DFT results

BaCaHfTiO6 [I-4]; PBE+U (remark: doubtful: it includes the strain energy of another functional's geometry); mixing energy relative to BaCaTi2O6 and BaCaHf2O6 in the I-42m structure 3.054 meV/atom